Calculated properties

Q: What does r²SCAN+rVV10 with HSE06 band edges give for P4/mbm Nb3B2(100) on F-43m AlSb(110) (remark: this method failed a lab check: a barrier's change between two metals on one substrate)?
A: The Schottky barrier to the conduction band is 0.83 eV and the Schottky barrier to the valence band is 0.73 eV.

Q: What does r²SCAN+rVV10 with dielectric-dependent hybrid r²SCAN band edges give for F-43m InAs(110) on I-42d ZnSnAs2(110) (remark: not checked against measurements)?
A: The barrier height for holes going from InAs to ZnSnAs2 is -0.03 eV and the barrier height for electrons going from ZnSnAs2 to InAs is -0.37 eV.

Q: What does r²SCAN+rVV10 give for P4/mmm TiAlN2(001) [rock salt (100)] on P63/m LaBr3(10-11) (remark: this method failed a lab check: work of separation)?
A: The ideal work of separation is 0.58 J/m^2.

Q: What does r²SCAN+rVV10 give for a Ti3AlC(111)/Bi2GeTe4(0001) stack (remark: this method failed a lab check: work of separation)?
A: The ideal work of separation is 2.04 J/m^2.

Task: estimate the r²SCAN+rVV10 result for the Cr(110)–ML GeSe interface (remark: the sheet didn't stay whole).
Answer: unrelaxed interfacial cleavage energy 4.405 J/m^2, vertical distance between the monolayer and the surface 1.984 Å, work function Φ of the contact 4.945 eV and vacuum level with the sheet relative to that without it -0.455 eV

Q: What does r²SCAN with HSE06 band edges give for the VP/c-BN(001) interface (remark: this method failed its lab check)?
A: The Schottky barrier to the conduction band is 2.58 eV and the Schottky barrier to the valence band is 3.20 eV.

Q: What does r²SCAN+rVV10 with HSE06 band edges give for ScNbO4(110) deposited on cubic ZrO2(110)?
A: The barrier height for holes going from ScNbO4 to ZrO2 is -0.51 eV and the barrier height for electrons going from ZrO2 to ScNbO4 is -0.37 eV.

Task: estimate the r²SCAN+rVV10 result for a monoclinic MoO2(010)/GaS(0001) stack (remark: this method failed a lab check: work of separation).
Answer: ideal work of separation 0.20 J/m^2

Q: What does r²SCAN+rVV10 with HSE06 band edges give for monolayer BiOCl on 1T-TaSe2 (remark: this method failed a lab check: a barrier's change between two contacts, against spectra)?
A: The Schottky barrier to the valence band is 3.049 eV.

Task: estimate the hybrid DFT (HSE06) result for C49-TiSi2(010) contact on Si0.5Ge0.5(001) with B at the Ge or Si site of the interface (1.62×10¹⁴ cm⁻²) (remark: another sort of site lies lower; the Fermi level reaches a band edge; an idealized interface; the same calculation in r2SCAN failed its lab check).
Answer: electron Schottky barrier height shift, doped minus undoped 0.50 eV

Task: estimate the DFT (r2SCAN) result for PtGa2 on α-Ga2O3(0001).
Answer: interface energy 1.24 J/m^2

Q: What does r²SCAN+rVV10 give for P212121 Ag2SiO3(010) on Fmmm Cs2P3(001)?
A: The ideal work of separation is 0.92 J/m^2, the minimum atom–atom distance between film and substrate is 2.40 Å and the interface dipole Δ is 4.04 eV.